Task: estimate the r²SCAN result for CaNi3Al2 (Cmmm).
Answer: formation energy -0.4 eV per atom

Q: What does r²SCAN give for Ni3GeS (Pmc2_1)?
A: The formation energy is -0.3 eV per atom.